formula, space group, case, method, E_vac − EF [eV]
CoPdNi, #156, "(11-20) face, 6.6 Å thick film", r²SCAN, 4.44